compound  space group  case  functional  remark  effective mass of electrons [m0]
ZnInAlO4 (zinc indium aluminum oxide)  No. 74  -  PBE+D3(BJ)  -  0.26
W3S4Se2  No. 8  sheet, 2 monolayers  optB88-vdW  -  0.35
BaSr2Sn3O9 (barium strontium tin oxide)  No. 164  -  AM05  -  0.17
Na3Ba3Bi2P (sodium barium bismuth phosphide)  No. 174  -  DFT-PBEsol  -  0.10
Ge2CO2  No. 119  sheet, 2 monolayers  SCAN  -  0.31
Li2SiGeTa2O10  C2  -  DFT-PBEsol  -  1.09
ordered MoS0.5SeTe0.5  No. 11  sheet, layer number N = 1  PBE+D3(BJ)  -  0.63
WBa2TeO8  No. 82  -  DFT-PBE  -  0.98
MgZnCdHgSe4  Pm  -  PBEsol+D3(BJ)  -  0.06
CuInHfO4 (copper indium hafnium oxide)  No. 74  -  rSCAN  -  0.53
ordered Sc0.5In0.5N  No. 160  -  DFT-r2SCAN  -  0.22
beta-GaS  P63/mmc  sheet, 1 layer  DFT (LDA)  -  0.21
AuRbI2Br  No. 2  -  DFT-PBEsol  doubtful: the gap is so narrow that the bands may be inverted  0.12
YScInN3  Imm2  -  r2SCAN+D3(BJ)-ATM  -  0.42
BiSbTe3  No. 10  sheet, 2 monolayers  PBEsol+D3(BJ)  -  0.09
ordered In0.5Ga0.5S  No. 160  sheet, 4 monolayers  PBE+D3(BJ)  -  0.21
ordered Cd0.75Zn0.125Hg0.125Se  No. 1  -  DFT-PBEsol  -  0.04
HfPt2Se6 (hafnium platinum selenide)  No. 12  -  GLLB-SC  doubtful: the gap is so narrow that the bands may be inverted  0.32
AgLiBaGeSe4  No. 82  -  DFT-PBEsol  -  0.40
ordered BiSbS1.5Te1.5  No. 8  -  DFT-r2SCAN  -  0.15
SrPbNiWO6  F-43m  -  DFT-r2SCAN  doubtful  0.84
In3SbS4  I-43m  -  WC  -  0.32
ordered Al0.875In0.125P0.375As0.25Sb0.375  No. 6  -  vdW-DF-C09  -  0.29
Al3PAs2  No. 119  -  DFT-r2SCAN  doubtful  0.33
3R-WS2  R3m  sheet, 1 layer  PBE+D3(BJ)  -  0.32
ordered Cd0.4Zn0.6Se0.4Te0.6  No. 160  -  DFT-PBE  doubtful: the gap is so narrow that the bands may be inverted  0.05
Cd3Mg3SeTe5  No. 8  -  DFT-PBEsol  -  0.13
GeAsSe  No. 52  sheet, 3 monolayers  r2SCAN+D3(BJ)  -  0.79
AuAlSe2 (gold aluminum selenide)  No. 31  -  PBEsol+D3(BJ)  doubtful: the gap is so narrow that the bands may be inverted  0.26
InAlGaScO6  No. 146  -  BLYP  -  0.37
ScGe2SbS5  No. 156  -  rev-vdW-DF2  doubtful  0.77
InAlO3 (indium aluminum oxide)  No. 161  -  vdW-DF-cx  -  0.29